Computed values

Si–O bond cleavage in Si(OSiH3)3-OH (a cluster model of SiO2) by H2F3⁻ in aqueous solution, plus 3 explicit H2O, etchant conc. 1 M, proceeding associatively; r2SCAN-D4/SMD//B3LYP-D4 (remark: this method missed its lab check); free energy of the pre-reaction complex with respect to the isolated reactants at 25 °C 20.5 kJ/mol
the aqueous cleavage of the Si-Cl bond of Si(SiH3)3-Cl (a cluster model of silicon after a halogen's etch) by HF, 3 further explicit waters, etchant at 1 mol/L, associative path; PBE0-D3(BJ)/SMD//B3LYP-D4 (remark: this method missed its lab check); free energy of the pre-reaction complex with respect to the isolated reactants at 25 °C 29.3 kJ/mol; G_rel of the Si–F bond-forming, H-transfer transition state TS1 (25 °C, zero at separated reactants) 32.6 kJ/mol; Gibbs free energy of the intermediate (adduct) relative to the separated reactants at 25 °C 19.1 kJ/mol; Gibbs energy ΔG of the post-reactive complex relative to the reactants at infinite separation (25 °C) 3.1 kJ/mol
Si–O bond cleavage in SiF3-OZr(OH)3 (zirconium silicate cluster model) by OH⁻ in aqueous solution, plus 3 explicit H2O, etchant conc. 1 M, proceeding associatively; PBE0-D3(BJ)/SMD//B3LYP-D4 (remark: this method missed its lab check; includes the metal's uptake of water; the metal may hold too few waters; forms with a further bridge, which can be much lower, were left out); free energy of the pre-reaction complex with respect to the isolated reactants at 25 °C -60.4 kJ/mol; G_rel of the Si–O bond-forming, H-transfer transition state TS1 (25 °C, zero at separated reactants) -34.4 kJ/mol; G(first intermediate, adduct) − G(separated reactants) at 25 °C -76.7 kJ/mol; free energy of the second transition state (2 hydrogen transfers) with respect to the isolated reactants at 25 °C -39.9 kJ/mol; second-intermediate free energy referenced to the free reactants (adduct, 25 °C) -55.4 kJ/mol; third transition-state free energy at 25 °C for silicon–oxygen bond formation with hydrogen transfer, referenced to infinitely separated reactants -32.0 kJ/mol
the aqueous oxidation of the Si-H bond of Si(OSiH3)(SiH3)2-H (a cluster model of silicon's native oxide) by H2O2 with F⁻, 3 further explicit waters, etchant at 1 mol/L, its parts already together, multistep oxidation; PBE0-D3(BJ)/SMD//B3LYP-D4 (remark: this method missed its lab check); free energy of the pre-reaction complex with respect to the isolated reactants at 25 °C 29.1 kJ/mol; free energy of TS1 with respect to the isolated reactants at 25 °C (Si–O formation with 2 H transfers) 53.2 kJ/mol; Gibbs free energy of the intermediate (adduct) relative to the separated reactants at 25 °C 46.7 kJ/mol; Gibbs energy at 25 °C of the second activated complex (formation of H–O, scission of Si–H and O–O, transfer of hydrogen) taking the separated reactants as zero 83.1 kJ/mol; Gibbs energy ΔG of the post-reactive complex relative to the reactants at infinite separation (25 °C) -412.6 kJ/mol
Al–N bond cleavage in Al(OH)2(H2O)-NH2 (a cluster model of AlN) by OH⁻ in aqueous solution, 1 M etchant, +3 explicit H2O, hydrolytic cleavage; PBE0-D3(BJ)/SMD//B3LYP-D4 (remark: this method missed its lab check; includes the metal's uptake of water; the metal may hold too few waters); free energy of the pre-reaction complex with respect to the isolated reactants at 25 °C -9.5 kJ/mol; relative Gibbs free energy of the Al–N cleavage TS at 25 °C (separated reactants = 0) -6.1 kJ/mol; Gibbs energy ΔG of the post-reactive complex relative to the reactants at infinite separation (25 °C) -26.7 kJ/mol
Si-H bond scission in Si(OSiH3)(SiH3)2-H by OH⁻ with N(CH3)4⁺ in aqueous solution (model of silicon's native oxide), 1 M pre-complexed etchant, +3 explicit H2O, associative route; PBE0-D3(BJ)/SMD//B3LYP-D4 (remark: this method missed its lab check); free energy of the pre-reaction complex with respect to the isolated reactants at 25 °C 26.0 kJ/mol; G_rel of the Si–O bond-forming, H-transfer transition state TS1 (25 °C, zero at separated reactants) 29.8 kJ/mol; G(first intermediate, adduct) − G(separated reactants) at 25 °C 6.7 kJ/mol; ΔG of the second intermediate vs. separated reactants (bond broken, new group bound to the center, 25 °C) 16.7 kJ/mol; Gibbs energy ΔG of the post-reactive complex relative to the reactants at infinite separation (25 °C) -82.4 kJ/mol
rupture of the Si–N linkage upon HF2⁻ attack on SiF3–NHSiH3 (a molecular model of silicon nitride) in aqueous media, plus 2 explicit H2O, etchant conc. 1 M, proceeding associatively; r2SCAN-D4/SMD//B3LYP-D4 (remark: this method missed its lab check); free energy of the pre-reaction complex with respect to the isolated reactants at 25 °C 16.2 kJ/mol; G_rel of the Si–F bond-forming, H-transfer transition state TS1 (25 °C, zero at separated reactants) 16.6 kJ/mol; G(first intermediate, adduct) − G(separated reactants) at 25 °C -22.1 kJ/mol; second-intermediate free energy referenced to the free reactants (adduct, 25 °C) -8.4 kJ/mol; Gibbs free energy of the third intermediate (adduct) relative to the separated reactants at 25 °C -61.3 kJ/mol; fourth transition-state free energy with respect to infinitely separated reactants (silicon–nitrogen bond cleavage, 25 °C) -30.0 kJ/mol
HF/H3O⁺-mediated cleavage of the W–N bond in aqueous solution (oxidised tungsten nitride surface modelled as a WO2(OH)-NHWO2OH cluster), 3 additional explicit water molecules, 1 M preassociated etchant, incoming ligand binds to the metal first; PBE0-D3(BJ)/SMD//B3LYP-D4 (remark: this method missed its lab check; includes the metal's uptake of water; the metal may hold too few waters; forms with a further bridge, which can be much lower, were left out); free energy of the pre-reaction complex with respect to the isolated reactants at 25 °C -18.4 kJ/mol; G_rel of the W–F bond-forming, H-transfer transition state TS1 (25 °C, zero at separated reactants) -8.6 kJ/mol; free energy at 25 °C of the intermediate with the bond unbroken and a new non-aqua ligand on the metal centre, relative to the isolated reactants -47.7 kJ/mol; ΔG of TS2 vs. separated reactants (W–N cleavage, 25 °C) -20.5 kJ/mol; Gibbs energy ΔG of the post-reactive complex relative to the reactants at infinite separation (25 °C) -113.3 kJ/mol
Ge–O bond cleavage in Ge(OH)-OGeOH (a cluster model of GeO) by HF2⁻ in aqueous solution, plus 3 explicit H2O, etchant conc. 1 M, proceeding associatively; PBE0-D3(BJ)/SMD//B3LYP-D4 (remark: this method missed its lab check); free energy of the pre-reaction complex with respect to the isolated reactants at 25 °C 25.3 kJ/mol; G(first intermediate, adduct) − G(separated reactants) at 25 °C -17.2 kJ/mol; relative Gibbs energy of TS2 (hydrogen transfer, 25 °C, separated reactants as zero) -9.6 kJ/mol; second-intermediate free energy referenced to the free reactants (adduct, 25 °C) -15.8 kJ/mol; Gibbs energy of the third transition state relative to the separated reactants (2 Ge-O bonds form and Ge-O breaks, 25 °C) 32.0 kJ/mol; Gibbs energy ΔG of the post-reactive complex relative to the reactants at infinite separation (25 °C) -39.6 kJ/mol
aqueous reaction of HF2⁻ and NH4⁺ with Si(NHSiH3)2(NH2)-NHSiH3 (a model cluster for Si3N4) that breaks the Si–N bond, 1 M pre-complexed etchant, +3 explicit H2O, associative route; LC-ωPBE-D3(BJ)/SMD//B3LYP-D4 (remark: this method missed its lab check); free energy of the pre-reaction complex with respect to the isolated reactants at 25 °C -4.1 kJ/mol; relative Gibbs energy of TS1 (Si-F formation, 25 °C, separated reactants taken as zero) 28.7 kJ/mol; G(first intermediate, adduct) − G(separated reactants) at 25 °C -33.4 kJ/mol; relative Gibbs energy of TS2 (hydrogen transfer, 25 °C, separated reactants as zero) 0.0 kJ/mol; second-intermediate free energy referenced to the free reactants (adduct, 25 °C) 0.7 kJ/mol; Gibbs energy ΔG of transition state 3 (hydrogen transfer step) with respect to infinitely separated reactants at 25 °C 10.7 kJ/mol
H2O2-mediated Hf–O bond scission in the HfO2 model cluster HfF3-OHf(OH)3 in water without cleavage of the etchant's O–O bond, with 3 extra explicit water molecules and 1 M etchant, route where the new group first attaches to the metal; ωB97M-V/SMD//B3LYP-D4 (remark: this method missed its lab check; includes the metal's uptake of water; the metal may hold too few waters; forms with a further bridge, which can be much lower, were left out); free energy of the pre-reaction complex with respect to the isolated reactants at 25 °C -104.4 kJ/mol; relative Gibbs energy of TS1 (Hf-O formation, 25 °C, separated reactants taken as zero) -82.8 kJ/mol; relative free energy ΔG of IM1 at 25 °C (bond still intact, new ligand other than water at the metal centre, separated reactants taken as zero) -124.7 kJ/mol; relative Gibbs energy of TS2 (hydrogen transfer, 25 °C, separated reactants as zero) -123.6 kJ/mol; G(INT2) − G(separated reactants) at 25 °C (bond intact, new non-aqua ligand on the metal) -146.9 kJ/mol; Gibbs free energy of the third intermediate (bond intact, new non-water ligand on the metal) relative to the separated reactants at 25 °C -137.3 kJ/mol
SiF3-BH3⁻ Si-B bond cleaved by HF2⁻ in water (cluster model of boron-doped silicon), plus 3 explicit H2O, etchant conc. 1 M, proceeding associatively; DLPNO-CCSD(T)/CBS//B3LYP-D4 plus ωB97M-V/SMD solvation (remark: this method missed its lab check; continuum solvation is poor at so high a charge); free energy of the pre-reaction complex with respect to the isolated reactants at 25 °C 38.6 kJ/mol; G_rel of the Si–F bond-forming, H-transfer transition state TS1 (25 °C, zero at separated reactants) 73.9 kJ/mol; G(first intermediate, adduct) − G(separated reactants) at 25 °C 70.1 kJ/mol; relative Gibbs energy of TS2 (hydrogen transfer, 25 °C, separated reactants as zero) 111.7 kJ/mol; second-intermediate free energy referenced to the free reactants (adduct, 25 °C) 7.0 kJ/mol; G_rel of the 3rd TS (Si-B bond-breaking step, T = 25 °C, zero at isolated reactants) 34.6 kJ/mol
H3O⁺-assisted cleavage of the Si–Ge bond by HF in water for the SiH(OH)2-GeH3 cluster model of SiGe, 1 M pre-complexed etchant, +3 explicit H2O, associative route; LC-ωPBE-D3(BJ)/SMD//B3LYP-D4 (remark: this method missed its lab check); free energy of the pre-reaction complex with respect to the isolated reactants at 25 °C 25.4 kJ/mol; G_rel of the Si–F bond-forming, H-transfer transition state TS1 (25 °C, zero at separated reactants) 74.9 kJ/mol; G(first intermediate, adduct) − G(separated reactants) at 25 °C 55.1 kJ/mol; ΔG of TS2 vs. separated reactants (Si–Ge cleavage, 25 °C) 97.2 kJ/mol; ΔG of the second intermediate vs. separated reactants (bond broken, new group bound to the center, 25 °C) 79.2 kJ/mol; Gibbs energy ΔG of the post-reactive complex relative to the reactants at infinite separation (25 °C) -85.3 kJ/mol
oxidation of the Si–Si bond in the silicon cluster model SiH2(SiH3)-SiH3 by HO2⁻ in aqueous solution, multistep oxidation in 1 M etchant with 4 extra explicit solvent waters; LC-ωPBE-D3(BJ)/SMD//B3LYP-D4 (remark: this method missed its lab check); free energy of the pre-reaction complex with respect to the isolated reactants at 25 °C 17.6 kJ/mol; relative Gibbs energy of TS1 (Si-O formation, 25 °C, separated reactants taken as zero) 37.9 kJ/mol; Gibbs free energy of the intermediate (bond intact) relative to the separated reactants at 25 °C 23.1 kJ/mol; G(TS2) − G(separated reactants) for Si–O bond making, Si–Si and O–O bond breaking and H transfer at 25 °C 73.7 kJ/mol; Gibbs energy ΔG of the post-reactive complex relative to the reactants at infinite separation (25 °C) -482.7 kJ/mol
SiH3-SiH3 as a silicon cluster model, Si-Si bond oxidized by Cl2(aq), +3 explicit H2O, 1 M etchant, 1-step oxidation; PBE0-D3(BJ)/SMD//B3LYP-D4 (remark: this method missed its lab check); free energy of the pre-reaction complex with respect to the isolated reactants at 25 °C 27.1 kJ/mol; Gibbs energy of the transition state relative to the separated reactants (Si-O forms, Si-Cl forms, Si-Si breaks, Cl-Cl breaks and 2 H transfers, 25 °C) 83.6 kJ/mol; Gibbs energy ΔG of the post-reactive complex relative to the reactants at infinite separation (25 °C) -344.3 kJ/mol
oxidation of the Ga–P bond in the GaP cluster model Ga(OH)2(H2O)-PH2 by H2O2 in aqueous solution, multistep oxidation in 1 M etchant with 2 extra explicit solvent waters; PBE0-D3(BJ)/SMD//B3LYP-D4 (remark: this method missed its lab check; includes the metal's uptake of water; the metal may hold too few waters); free energy of the pre-reaction complex with respect to the isolated reactants at 25 °C -10.8 kJ/mol; free energy of TS1 with respect to the isolated reactants at 25 °C (Ga–O formation with 2 H transfers) 37.7 kJ/mol; relative free energy ΔG of IM1 at 25 °C (bond still intact, new ligand other than water at the metal centre, separated reactants taken as zero) -2.5 kJ/mol; free energy of the second transition state (2 hydrogen transfers) with respect to the isolated reactants at 25 °C 51.3 kJ/mol; G(INT2) − G(separated reactants) at 25 °C (bond intact, new non-aqua ligand on the metal) 20.8 kJ/mol; TS3 Gibbs energy relative to the separated reactants at 25 °C (P-O formation, Ga-P rupture, O-O rupture, H transfer) 71.2 kJ/mol